Computed values

alpha-quartz SiO2, C_Si, charge 0, C2 symmetry, local vibrational mode: the 2nd highest of 6, in a phonon gap; r2SCAN (remark: its lab check passed, but had no case like this); harmonic wavenumber: 1008 cm-1; harmonic wavenumber (¹³C in place of ¹²C at the defect's C): 996 cm-1
isolated Ag⁰–Tl⁰ atom pair, lowest electronic state found, relative to the separate atoms; scalar-relativistic PBE0 (remark: not checked against measurements; lacks spin-orbit coupling, which matters here); interaction energy (2 Å apart): 2.736 eV; interaction energy (2.2 Å apart): -0.080 eV; interaction energy (2.4 Å apart): -1.237 eV
gas-phase dissociation RhCp(C2H4)(CO) → Rh(C2H4)(CO) + Cp; r2SCAN-D4//ωB97X-D3(BJ) (remark: not checked against measurements); bond dissociation energy at 0 K: 3.59 eV
AlCl3 on clean Ru(10-10), coverage 1.09 per nm², intact; r2SCAN+rVV10; shortest bond from adsorbate Al to surface Ru: 2.42 Å; shortest bond from adsorbate Cl to surface Ru: 2.52 Å; largest change in Al-Cl bond length on adsorption: 0.191 Å